First-principles data

We ran DFT (r2SCAN) on the (100) surface plane of N4NbTi3 (space group Pm-3m) (remark: on the TiN side of (100), O next to Ti, H to N) and found that its energy of dissociatively adsorbed H2O with adjacent fragments, using the r²SCAN functional is -0.67 eV. When the (001) surface plane of PdY2 (space group Pnma) is calculated with DFT (r2SCAN), the surface energy per unit area is 1.06 J m-2. When Ba15Ir4O45Sc16 (space group P1) is calculated with hybrid DFT (HSE06), the theoretical band gap with SOC is 2.95 eV. We ran DFT (r2SCAN) on the (110) surface plane of Mo2NbO6 (space group P42/mnm) and found that its surface energy per unit area is 1.23 J m-2. When Hf2N6RbSc3 (space group P63/mmc) is calculated with DFT (r2SCAN), the formation energy from the elements is -1.87 eV/atom. We ran DFT (r2SCAN) on Ir2Nb3Pt6W (space group C2) and found that its ρ is 17.96 g/cm^3, its energy of cohesion is 6.90 eV/atom and its total DOS at the Fermi energy is 0.56 per eV per atom. We ran r2SCAN+rVV10 on Ba4P2S (space group I-42d) and found that its bulk elastic modulus is 37 GPa. When K4Mn15S21 (space group C2/m) is calculated with DFT (r2SCAN) (remark: the magnetic order is undecided), the total magnetic moment per atom is 0.95 Bohr magnetons per atom. We ran DFT (r2SCAN) on FeNiPt (space group Cmcm) and found that its rigidity modulus is 81 GPa and its modulus of elasticity in tension is 216 GPa. We ran DFT (r2SCAN) on Ba2ZrSe4 (space group P42/ncm) and found that its cell volume per atom is 31.9 Å³ per atom. We ran DFT (r2SCAN) on the (0001) surface plane of Fe3GaSe2 (space group P63/mmc) (slab: large) and found that its r²SCAN adsorption energy of H is 0.80 eV, its ΔE_CO* (r2SCAN) is -0.04 eV and its r2SCAN adsorption energy of H relative to that of CO is 0.84 eV. We ran HSE06+D3 on stibioclaudetite (AsO3Sb) (space group P21/c) and found that its total magnetic moment per atom is 0.00 Bohr magnetons per atom. When GaO4ScZn (space group P2/m) is calculated with DFT (r2SCAN), the cell volume per atom is 11.3 Å³ per atom. We ran DFT (r2SCAN) on BiO4Y (space group I41/a) and found that its formation energy from the elements is -2.20 eV/atom. When Ni3Sn (space group Pmmn) is calculated with DFT (r2SCAN), the bulk elastic modulus is 188 GPa. When Co4Ge (space group I4/m) is calculated with DFT (r2SCAN), the formation energy from the elements is -0.01 eV/atom. We ran DFT (r2SCAN) on the (102) surface of SrAcAlTiO6 (space group P4/nmm) and found that its ionisation energy is 6.46 eV. When Bi20Se3 (space group P-3m1) is calculated with r2SCAN+D4, the ρ is 9.22 g/cm^3, the ΔE vs. competing phases is 11 meV atom⁻¹ and the total DOS at the Fermi energy is 0.11 per eV per atom. When AsNd3Se3 (space group P213) is calculated with hybrid DFT (HSE06) (remark: 4f levels left out), the theoretical minimum direct band gap is 1.48 eV and the theoretical band gap with SOC is 1.45 eV. When LiHCO3 (space group P21) is calculated with r2SCAN+rVV10, the formation energy from the elements is -1.65 eV/atom. We ran DFT (r2SCAN) on C16K8Na7Ru (space group Pm) (remark: the magnetic order is undecided) and found that its total magnetic moment per atom is 0.09 Bohr magnetons per atom. We ran DFT (r2SCAN) on Cu3O6Sr2Y (space group P4/mmm) and found that its total magnetic moment per atom is 0.00 Bohr magnetons per atom. We ran r2SCAN+rVV10 on Ho3Er3Ta4B20 (space group Cmmm) and found that its rigidity modulus is 223 GPa and its modulus of elasticity in tension is 506 GPa. We ran hybrid DFT (HSE06) on Ba7CuF48Ir8 (space group P1) and found that its theoretical band gap is 1.01 eV. We ran r2SCAN+rVV10 on the (11-1) surface of CsAgZrS3 (space group P21/m) and found that its surface energy per unit area is 0.52 J m-2. We ran r2SCAN+rVV10 on the (0001) surface plane of Ag3S6Sb2Sc (space group R3) and found that its surface energy per unit area is 0.47 J m-2. When Hg11La (space group I41/amd) is calculated with DFT (r2SCAN), the cell volume per atom is 26.8 Å³ per atom. When monoclinic LaO4Ta is calculated with hybrid DFT (HSE06), the theoretical minimum direct band gap is 5.17 eV. We ran hybrid DFT (HSE06) on Cd7GdHg7LiSe8Te8 (space group Pm) and found that its theoretical band gap is 0.94 eV. When Nb3WCrSiB2 (space group Fmm2) is calculated with DFT (r2SCAN), the formation energy from the elements is -0.60 eV/atom. When Mn3InC (space group Pm-3m) is calculated with DFT (r2SCAN), the cell volume per atom is 13.7 Å³ per atom. We ran r2SCAN+rVV10 on CsMo3Se3 (space group P63/m) and found that its cell volume per atom is 25.4 Å³ per atom.